* gaseous OsO2Cl⁻, singlet, anion of: chlorodioxoosmium: ωB97X-D3(BJ) centre-to-ligand Os–O distance 1.699 Å, interatomic distance d(Os-Cl) 2.296 Å, angle subtended at Os by Cl and O 113 deg, O-Os-O bond angle 135 deg
* near-interfacial V_O center in the SiO$_{2}$ (amorphous)/β-Ga$_{2}$O$_{3}$($\bar{2}$01) stack, 1.0 Å into the β-Ga2O3 from interface 1, total charge 0, reaction: the O vacancy + H2 → 2 H on its cations: HISS (remark: one path at one site in one model; not checked against measurements) IS energy referenced to the separated reactants, neutral site and gas-phase H$_{2}$ 0.07 eV, transition-state energy relative to the isolated neutral site and gas-phase H$_{2}$ 2.01 eV, final-state energy, E$_{FS}$, with the bare neutral site and H$_{2}$ in the gas phase as the energy zero -0.34 eV